LAK on r2SCAN geometries predicts that an O atom (bonded to 1 In and 2 Zn; 2.92 Å from the defect) at an O vacancy with one H 2.4 Å away (charge -1; as H on metal; the missing O was bonded to 2 In, 1 Ga and 1 Zn; the metals nearest to the vacant site are In at 1.7 Å, Ga at 1.9 Å, Zn at 2.3 Å, In at 2.6 Å and Zn at 3.4 Å) in a-In–Ga–Zn–O with cation ratio In:Ga:Zn = 1:3:6 (remark: such values missed their lab check; a learned potential made the glass; it may ionize in a larger cell; metals trap two of the electrons, and in HSE06 such forms are almost never as stable as charge +1) has a ¹⁷O QCC (C_Q) of 4.99 MHz.
HSE06 on r2SCAN geometries gives an O atom (bonded to 3 Ga at 1.91 to 1.94 Å) in amorphous In-Ga mixed oxide with a molar In-to-Ga ratio of 1:5 (pristine, quenched model 8) (remark: such values missed their lab check; a learned potential made the glass) a ¹⁷O QCC (C_Q) of 4.48 MHz.
HSE06 on r2SCAN geometries gives an O atom (bonded to 1 In, 1 Ga and 2 Zn at 1.90 to 2.15 Å) in a-In–Ga–Zn–O with cation ratio In:Ga:Zn = 1:3:2 (pristine, quenched model 6) (remark: such values missed their lab check; a learned potential made the glass) a ¹⁷O QCC (C_Q) of 3.41 MHz.
HSE06 on r2SCAN geometries gives an O atom (bonded to 3 Ga at 1.84 to 1.93 Å) (the higher in coupling of 2 such) in amorphous Ga-Zn mixed oxide with a molar Ga-to-Zn ratio of 5:1 (pristine, quenched model 3) (remark: such values missed their lab check; a learned potential made the glass) a ¹⁷O QCC (C_Q) of 6.19 MHz.
DFT (r2SCAN) predicts that an O atom (bonded to 1 In and 2 Ga; 3.63 Å from the defect) at an O vacancy (charge 0; the missing O was bonded to 1 In and 2 Ga; nearest metals Ga at 1.4 Å, In at 1.9 Å, Ga at 2.2 Å, In at 3.6 Å and Ga at 3.7 Å) in amorphous In-Ga mixed oxide with a molar In-to-Ga ratio of 1:1 (remark: such values missed their lab check; a learned potential made the glass) has a ¹⁷O QCC (C_Q) of 4.47 MHz and an EFG tensor asymmetry of 0.51.
DFT (r2SCAN) gives an O atom (bonded to 2 In, 1 Ga and 1 Zn at 1.94 to 2.22 Å) in a-In–Ga–Zn–O with cation ratio In:Ga:Zn = 5:1:6 (pristine, quenched model 5) (remark: such values missed their lab check; a learned potential made the glass) a ¹⁷O QCC (C_Q) of 2.72 MHz and an EFG tensor asymmetry of 0.66.
HSE06 on r2SCAN geometries gives an O atom (bonded to 2 In and 2 Zn; 3.16 Å from the defect) at interstitial H (charge -1; as H on metal; nearest metals Zn at 1.6 Å, In at 1.9 Å, In at 3.1 Å, In at 3.3 Å and Zn at 3.5 Å) in a-In–Ga–Zn–O with cation ratio In:Ga:Zn = 2:1:3 (remark: such values missed their lab check; a learned potential made the glass; usually not the lowest form at this charge) a ¹⁷O QCC (C_Q) of 3.20 MHz.
LAK on r2SCAN geometries gives an O atom (bonded to 2 In and 2 Zn; 3.74 Å from the defect) at an O vacancy with one H 2.5 Å away (charge -1; as H on metal; the missing O was bonded to 2 In, 1 Ga and 1 Zn; the metals nearest to the vacant site are In at 1.6 Å, Ga at 1.7 Å, Zn at 2.3 Å, In at 2.6 Å and In at 3.5 Å) in a-In–Ga–Zn–O with cation ratio In:Ga:Zn = 2:3:1 (remark: such values missed their lab check; a learned potential made the glass; metals trap two of the electrons, and in HSE06 such forms are almost never as stable as charge +1) a ¹⁷O QCC (C_Q) of -1.81 MHz.
HSE06 on r2SCAN geometries predicts that an O atom (bonded to 2 In, 1 Ga and 1 Zn; to 1 In, 1 Ga and 1 Zn without the defect; 3.42 Å from the defect) at interstitial H (charge -1; as a hydroxyl; nearest metals Ga at 2.4 Å, Zn at 2.5 Å, In at 2.6 Å, In at 2.8 Å and In at 2.9 Å) in a-In–Ga–Zn–O with cation ratio In:Ga:Zn = 3:1:1 (remark: such values missed their lab check; a learned potential made the glass; it may ionize in a larger cell; metals trap two of the electrons, and in HSE06 such forms are almost never as stable as charge +1; includes a lasting rearrangement of the glass) has a ¹⁷O QCC (C_Q) of 4.22 MHz.
HSE06 on r2SCAN geometries gives an O atom (bonded to 2 Ga and 1 Zn; 3.05 Å from the defect) at an O vacancy (charge 0; the missing O was bonded to 3 Ga; nearest metals Ga at 1.4 Å, Ga at 1.6 Å, Ga at 2.0 Å, Zn at 3.4 Å and Ga at 3.5 Å) in amorphous Ga-Zn mixed oxide with a molar Ga-to-Zn ratio of 2:1 (remark: such values missed their lab check; a learned potential made the glass) a ¹⁷O QCC (C_Q) of 5.56 MHz.
HSE06 on r2SCAN geometries gives an O atom (bonded to 3 In and 1 Ga; 3.24 Å from the defect) at an O vacancy (charge +2; the missing O was bonded to 1 In and 2 Ga; nearest metals In at 2.1 Å, Ga at 2.2 Å, Ga at 2.4 Å, Ga at 3.0 Å and Ga at 3.7 Å) in amorphous In-Ga mixed oxide with a molar In-to-Ga ratio of 1:2 (remark: such values missed their lab check; a learned potential made the glass; includes a lasting rearrangement of the glass) a ¹⁷O QCC (C_Q) of -2.91 MHz.
HSE06 on r2SCAN geometries predicts that an O atom (bonded to 3 In and 1 Ga at 2.08 to 2.15 Å) in amorphous In-Ga mixed oxide with a molar In-to-Ga ratio of 2:1 (pristine, quenched model 8) (remark: such values missed their lab check; a learned potential made the glass) has a ¹⁷O QCC (C_Q) of -2.79 MHz.
DFT (r2SCAN) gives an O atom (bonded to 3 In and 1 Zn; 2.75 Å from the defect) at an O vacancy holding one H (charge +1; as H on metal; the missing O was bonded to 1 In, 1 Ga and 1 Zn; nearest metals Ga at 1.8 Å, Zn at 2.0 Å, In at 2.2 Å, In at 3.3 Å and In at 3.7 Å) in amorphous In-Ga-Zn oxide (In:Ga:Zn = 10:1:1) (remark: such values missed their lab check; a learned potential made the glass; the structure isn't a minimum in HSE06; the sign means little, as η is near 1) a ¹⁷O QCC (C_Q) of 1.98 MHz and an EFG tensor asymmetry of 0.92.
HSE06 on r2SCAN geometries predicts that an O atom (bonded to 1 In and 2 Ga; 2.96 Å from the defect) at an O vacancy (charge +2; the missing O was bonded to 1 In, 1 Ga and 1 Zn; nearest metals Zn at 2.4 Å, Ga at 2.8 Å, In at 2.9 Å, Ga at 3.1 Å and Ga at 3.2 Å) in a-In–Ga–Zn–O with cation ratio In:Ga:Zn = 1:2:1 (remark: such values missed their lab check; a learned potential made the glass) has a ¹⁷O QCC (C_Q) of 6.31 MHz.
DFT (r2SCAN) predicts that an O atom (bonded to 2 Ga and 1 Zn; 2.70 Å from the defect) at an O vacancy holding one H (charge -1; as H on metal; the missing O was bonded to 2 Ga and 1 Zn; nearest metals Ga at 1.3 Å, Ga at 1.7 Å, Zn at 2.1 Å, Ga at 3.0 Å and Ga at 3.5 Å) in amorphous In-Ga-Zn oxide (In:Ga:Zn = 1:4:1) (remark: such values missed their lab check; a learned potential made the glass; metals trap two of the electrons, and in HSE06 such forms are almost never as stable as charge +1) has a ¹⁷O QCC (C_Q) of 3.44 MHz and an EFG tensor asymmetry of 0.26.
HSE06 on r2SCAN geometries gives an O atom (bonded to 4 Zn; 3.14 Å from the defect) at an O vacancy holding one H (charge +1; as H on metal; the missing O was bonded to 2 Ga and 1 Zn; nearest metals Ga at 1.8 Å, Zn at 2.1 Å, Ga at 2.8 Å, Zn at 2.9 Å and Ga at 3.2 Å) in amorphous Ga-Zn mixed oxide with a molar Ga-to-Zn ratio of 1:1 (remark: such values missed their lab check; a learned potential made the glass) a ¹⁷O QCC (C_Q) of -3.72 MHz.
LAK on r2SCAN geometries gives an O atom (bonded to 2 In and 1 Ga; 3.00 Å from the defect) at interstitial H (charge -1; as H on metal; nearest metals In at 1.8 Å, In at 2.7 Å, Zn at 2.8 Å, Zn at 2.9 Å and Zn at 3.5 Å) in a-In–Ga–Zn–O with cation ratio In:Ga:Zn = 2:1:1 (remark: such values missed their lab check; a learned potential made the glass; usually not the lowest form at this charge) a ¹⁷O QCC (C_Q) of 4.29 MHz.
DFT (r2SCAN) gives an O atom (bonded to 3 Ga at 1.84 to 1.98 Å) (the higher in coupling of 2 such) in am-Ga$_2$O$_3$ (pristine, quenched model 5) (remark: such values missed their lab check; a learned potential made the glass) a ¹⁷O QCC (C_Q) of 6.80 MHz and an EFG tensor asymmetry of 0.42.
LAK on r2SCAN geometries gives an O atom (bonded to 1 In and 2 Zn; 3.34 Å from the defect) at an O vacancy with one H 3.8 Å away (charge -1; as H on metal; the missing O was bonded to 1 Ga and 2 Zn; the metals nearest to the vacant site are In at 1.6 Å, In at 1.8 Å, Zn at 1.9 Å, Zn at 3.5 Å and In at 3.6 Å) in a-In–Ga–Zn–O with cation ratio In:Ga:Zn = 5:1:3 (remark: such values missed their lab check; a learned potential made the glass; it may ionize in a larger cell; metals trap two of the electrons, and in HSE06 such forms are almost never as stable as charge +1) a ¹⁷O QCC (C_Q) of 2.53 MHz.
DFT (r2SCAN) gives an O atom (bonded to 1 In, 1 Ga and 1 Zn; to 1 In, 1 Ga and 2 Zn without the defect; 2.65 Å from the defect) at two interstitial H from a split H2 (charge 0; as one H on metal and a hydroxyl; the metals nearest to either H are Zn at 1.6 Å, Zn at 1.9 Å, Ga at 2.3 Å, Zn at 2.5 Å and In at 2.7 Å) in amorphous In-Ga-Zn oxide (In:Ga:Zn = 3:1:2) (remark: such values missed their lab check; a learned potential made the glass; includes a lasting rearrangement of the glass) a ¹⁷O QCC (C_Q) of 5.21 MHz and an EFG tensor asymmetry of 0.64.
HSE06 on r2SCAN geometries gives an O atom (bonded to 1 In and 3 Zn; 3.37 Å from the defect) at an O vacancy holding one H (charge +1; as H on metal; the missing O was bonded to 1 In and 3 Zn; nearest metals Zn at 1.8 Å, Zn at 2.0 Å, In at 2.4 Å, Zn at 2.5 Å and Zn at 3.0 Å) in amorphous In-Zn mixed oxide with a molar In-to-Zn ratio of 1:3 (remark: such values missed their lab check; a learned potential made the glass) a ¹⁷O QCC (C_Q) of 1.79 MHz.
LAK on r2SCAN geometries gives an O atom (bonded to 2 In and 1 Ga; 2.74 Å from the defect) at an O vacancy with one H 3.5 Å away (charge -1; as H on metal; the missing O was bonded to 1 In, 1 Ga and 1 Zn; the metals nearest to the vacant site are Zn at 1.7 Å, In at 1.9 Å, In at 2.4 Å, Zn at 3.3 Å and In at 3.4 Å) in amorphous In-Ga-Zn oxide (In:Ga:Zn = 2:1:2) (remark: such values missed their lab check; a learned potential made the glass; it may ionize in a larger cell; metals trap two of the electrons, and in HSE06 such forms are almost never as stable as charge +1) a ¹⁷O QCC (C_Q) of 4.75 MHz.
LAK on r2SCAN geometries predicts that an O atom (bonded to 1 In and 3 Zn; 3.46 Å from the defect) at interstitial H (charge +1; as a hydroxyl; nearest metals Zn at 2.3 Å, Zn at 2.4 Å, Zn at 2.8 Å, Zn at 2.8 Å and Zn at 2.8 Å) in amorphous In-Zn mixed oxide with a molar In-to-Zn ratio of 1:5 (remark: such values missed their lab check; a learned potential made the glass) has a ¹⁷O QCC (C_Q) of 1.39 MHz.
DFT (r2SCAN) predicts that an O atom (bonded to 4 In; 2.76 Å from the defect) at interstitial H (charge -1; as a hydroxyl; nearest metals In at 2.4 Å, In at 2.5 Å, In at 2.7 Å, In at 2.9 Å and In at 2.9 Å) in am-In$_2$O$_3$ (remark: such values missed their lab check; a learned potential made the glass; it may ionize in a larger cell; metals trap two of the electrons, and in HSE06 such forms are almost never as stable as charge +1; includes a lasting rearrangement of the glass) has a ¹⁷O QCC (C_Q) of -1.32 MHz and an EFG tensor asymmetry of 0.26.
HSE06 on r2SCAN geometries gives an O atom (bonded to 3 In and 1 Ga at 2.07 to 2.21 Å) in amorphous In-Ga mixed oxide with a molar In-to-Ga ratio of 3:1 (pristine, quenched model 7) (remark: such values missed their lab check; a learned potential made the glass) a ¹⁷O QCC (C_Q) of 2.33 MHz.
DFT (r2SCAN) predicts that an O atom (bonded to 2 In and 1 Zn; 2.88 Å from the defect) at an O vacancy holding one H (charge +1; as H on metal; the missing O was bonded to 2 In and 1 Ga; nearest metals Ga at 1.7 Å, In at 2.2 Å, In at 2.3 Å, Ga at 3.0 Å and Zn at 3.1 Å) in low-density amorphous InGaZnO$_4$ (4.75 g/cm³) (remark: such values missed their lab check; a learned potential made the glass) has a ¹⁷O QCC (C_Q) of 5.22 MHz and an EFG tensor asymmetry of 0.25.
LAK on r2SCAN geometries gives an O atom (bonded to 1 Ga and 2 Zn; to 1 Ga and 3 Zn without the defect; 2.14 Å from the defect) at an O vacancy (charge +2; the missing O was bonded to 2 Ga and 2 Zn; nearest metals Zn at 2.1 Å, Ga at 2.2 Å, Ga at 2.5 Å, Zn at 2.6 Å and Zn at 3.1 Å) in amorphous Ga-Zn mixed oxide with a molar Ga-to-Zn ratio of 1:2 (remark: such values missed their lab check; a learned potential made the glass; includes a lasting rearrangement of the glass) a ¹⁷O QCC (C_Q) of 3.85 MHz.
DFT (r2SCAN) predicts that an O atom (neighbours Zn at 1.92 Å (which has 4 O), In at 2.08 Å (4 O), In at 2.15 Å (5 O), Zn at 2.19 Å (5 O); 3.19 Å from the defect) at interstitial H (charge -1; as H on metal; nearest metals In at 1.8 Å, Zn at 1.9 Å, Zn at 2.1 Å, In at 2.9 Å and In at 2.9 Å) in amorphous In-Zn oxide (In:Zn = 1:2) (remark: such values missed their lab check; a learned potential made the glass; usually not the lowest form at this charge; the sign means little, as η is near 1) has a ¹⁷O QCC (C_Q) of -1.51 MHz and an EFG tensor asymmetry of 0.83.
HSE06 on r2SCAN geometries gives an O atom (bonded to 4 In at 2.11 to 2.27 Å) in amorphous In-Zn mixed oxide with a molar In-to-Zn ratio of 2:1 (pristine, quenched model 6) (remark: such values missed their lab check; a learned potential made the glass) a ¹⁷O QCC (C_Q) of 0.83 MHz.
HSE06 on r2SCAN geometries predicts that an O atom (neighbours Zn at 1.97 Å (which has 4 O), In at 2.11 Å (5 O), In at 2.18 Å (6 O), In at 2.61 Å (4 O); 2.88 Å from the defect) at an O vacancy with one H 2.0 Å away (charge -1; as H on metal; the missing O was bonded to 1 In and 3 Zn; the metals nearest to the vacant site are In at 1.6 Å, Zn at 1.9 Å, Zn at 2.1 Å, Zn at 2.6 Å and Zn at 3.3 Å) in amorphous In-Zn mixed oxide with a molar In-to-Zn ratio of 1:1 (remark: such values missed their lab check; a learned potential made the glass; it may ionize in a larger cell; metals trap two of the electrons, and in HSE06 such forms are almost never as stable as charge +1) has a ¹⁷O QCC (C_Q) of -2.51 MHz and an EFG tensor asymmetry of 0.84.
LAK on r2SCAN geometries predicts that an O atom (bonded to 1 In and 2 Zn; 3.38 Å from the defect) at an O vacancy holding one H (charge -1; as H on metal; the missing O was bonded to 1 In and 3 Zn; nearest metals Zn at 1.7 Å, In at 1.8 Å, Zn at 2.2 Å, Zn at 2.5 Å and Zn at 3.5 Å) in a-In–Ga–Zn–O with cation ratio In:Ga:Zn = 1:1:2 (remark: such values missed their lab check; a learned potential made the glass; it may ionize in a larger cell; metals trap two of the electrons, and in HSE06 such forms are almost never as stable as charge +1) has a ¹⁷O QCC (C_Q) of 4.25 MHz.